Within r2SCAN meta-GGA, WCoP2 (P6_3/mmc) is found to have a T_c (μ* = 0.10) of 1.9 K and a T_c (μ* = 0.16) of 0.42 K.

Within r2SCAN + spin-orbit coupling, electrons in Sc3GaO6 (Cmc21) is found to have a largest ratio of power factor to scattering time at 300 K of 23 ×10¹⁰ W/(m K² s), a largest ratio of power factor to scattering time at 600 K of 29 ×10¹⁰ W/(m K² s) and a largest ratio of power factor to scattering time at 900 K of 30 ×10¹⁰ W/(m K² s).

Within r2SCAN meta-GGA, LaNiP (P6_3/mmc) is found to have a phonon energy at which the cumulative resistivity at 77 K reaches 50% of its total of 14 meV.

ScNbPt2Sn2 (Pmn2_1) was studied in r2SCAN meta-GGA, where its highest linear electro-optical (Pockels) coefficient equals 1.03 pm/V, its max. electro-optic FOM (n³r) equals 76.6 pm/V and its highest n³r normalized by the relative permittivity in the field direction equals 3.44 pm/V.